First-principles data

Calculations on Ag1 La3 Mg3 Ni2 [P-62m, No. 189] with DFT-r2SCAN yield a net magnetization of 0.00 μB/atom.
With DFT-r2SCAN, we obtain for Ga4 Pd3 [R-3m, No. 166] a net magnetization of 0.00 μB/atom.
With DFT-r2SCAN, we obtain for BaPtTl [P4/nmm] a density ρ of 10.21 g/cm^3, an energy of cohesion of 3.84 eV/atom and a DOS at the Fermi level of 0.446 per eV per atom.
Calculations on Ca in Al4Ga26In6N36 with HSE06 level and multiphonon plus radiative capture, with detailed balance yield a temperature of the DLTS peak of 262 K.
With DFT-r2SCAN, we obtain for Ba2Sc4Cu11 [P-3m1] a net magnetization of 0.00 μB/atom.
With r2SCAN+rVV10, we obtain for Ca2Pd2Cd [P4/mbm] (no spin) a mean atomic volume of 22.1 Å^3/atom.
With DFT-r2SCAN, we obtain for AuBe5-type UPt5 a mean atomic volume of 17.3 Å^3/atom.
With DFT-r2SCAN, we obtain for Ba1 P2 Pd2 Ra1 [P2_1, No. 4] a formation enthalpy of -1.04 eV/atom.
With DFT-PBE, we obtain for the HS–Si(O)–NH–Si–Cl dimer on a surface strained by +0.5% a strain plus steric repulsion energy of 0.93 eV per dimer.
Calculations on ilmenite magnesium titanium trioxide with DD-r2SCANH yield an excess of the smallest direct bandgap over the fundamental bandgap at the DD-r2SCANH level of 0.02 eV.
With DFT-r2SCAN, we obtain for Pr2YPt2 [C2/m] a mean atomic volume of 26.7 Å^3/atom.
With DFT-HSE06, we obtain for indium orthoarsenate [I4_1/amd, No. 141] a computed bandgap energy of 3.93 eV.
Calculations on Ca1 Cl18 Hg6 Pb1 [C2, No. 5] with HSE06+D3 yield a formation enthalpy of -0.99 eV/atom.
Calculations on the Au1 Ga1 Pt2(0 0 1) surface [P4/nmm, No. 129] with DFT-r2SCAN yield a vacuum work function of 5.21 eV.
With DFT-HSE06, we obtain for F6 In1 Mg1 Rb1 [F-43m, No. 216] a computed minimum vertical gap between the valence and conduction bands of 7.62 eV.
With VASP (PBEsol), we obtain for a crystal of silicon grown at 875 °C with boron impurities at a density of 10^20.7 cm⁻³ a log₁₀ of the valence-band hole concentration in cm⁻³ of 20.70, an EA − EV of 0.0263 eV and a chemical potential excess over saturation of 0.434 eV.